DFT results

[r2SCAN] NbWS2Se2, neutral W-site vacancy in a sheet, 36-atom cell, from the pure elements (remark: doubtful: it includes the strain energy of another functional's geometry): formation energy = 5.03 eV
[PBEsol] ordered Sn0.1Ge0.7Si0.2 (space group Cm, #8), neutral Ge-on-Sn antisite defect, 40-atom cell, from the pure elements: formation energy = -0.34 eV
[r2SCAN] KNi2Se2 (space group I4/mmm, #139), neutral K-site vacancy, 25-atom cell, from the pure elements: formation energy = 1.89 eV
[r2SCAN] WMo3Te8 (space group P-6m2), neutral Te vacancy (site 4 of 4), 36-atom cell, from the pure elements (remark: doubtful: it includes the strain energy of another functional's geometry): formation energy = 1.76 eV
[PET-OMat-S (machine-learned potential)] ScGaAlN3 (space group Imm2, #44), neutral Ga-site vacancy, 30-atom cell, from the pure elements: formation energy = 4.57 eV
[MACE-MPA-0+D3(BJ) (machine-learned potential)] ordered Si2.5Ge0.5N4 (space group Pm, #6), neutral N-site vacancy (site 2 of 8), 28-atom cell, from the pure elements: formation energy = 4.77 eV
[MACE-MPA-0 (machine-learned potential)] Ba3HfNb2O9 (space group P4/mmm, #123), neutral O-site vacancy (site 4 of 4), 30-atom cell, from the pure elements: formation energy = 5.78 eV
[PBEsol] ordered Mg0.5Zn0.5O (space group I4_1/amd, #141), neutral O-site vacancy, 32-atom cell, from the pure elements: formation energy = 5.14 eV
[r2SCAN+SOC] ordered W0.5Mo0.5N (space group P3m1, #156), neutral N-site vacancy (next to 3 Mo and 1 W), 36-atom cell, from the pure elements (remark: doubtful: it includes the strain energy of another functional's geometry): formation energy = 1.35 eV
[AM05] AgAl6 (space group C2/m, #12), neutral Al-site vacancy (next to 1 Ag and 11 Al), 28-atom cell, Al-rich (remark: doubtful: it includes the strain energy of another functional's geometry): formation energy = 0.90 eV
[WC] Hf2S (space group P63/mmc), neutral Hf vacancy, 24-atom cell, S-rich (remark: doubtful: it includes the strain energy of another functional's geometry): formation energy = 1.56 eV
[PBEsol] HfSnSiGeO8 (space group I-4m2, #119), neutral O-site vacancy (2-fold site), 24-atom cell, from the pure elements: formation energy = 5.57 eV
[PBE] ordered Sn0.5Ge0.25Si0.25 (space group R3m, #160), neutral Si-on-Ge antisite defect, 28-atom cell, from the pure elements: formation energy = 0.23 eV
[PBE] Pb3SnTi2O9 (space group P1, #1), neutral O-site vacancy (site 2 of 6), 45-atom cell, from the pure elements (remark: doubtful: it includes the strain energy of another functional's geometry): formation energy = 3.07 eV
[rVV10] WMoSeTe3 (space group P3m1), neutral Cu interstitial, 24-atom cell, from the pure elements (remark: doubtful: it includes the strain energy of another functional's geometry): formation energy = 1.75 eV
[rev-vdW-DF2] ordered Sn0.75Si0.25S2, neutral S-site vacancy (site 3 of 3) in a sheet, 24-atom cell, from the pure elements (remark: doubtful: it includes the strain energy of another functional's geometry): formation energy = 1.52 eV